Calculated properties

We ran DFT (PBEsol) on GaSiO3 [P-31m] and found that its enthalpy of formation is -2.15 eV/atom.

When monoclinic In5N2AsSb2 [#8] is calculated with DFT (PBEsol), the B0 is 65 GPa.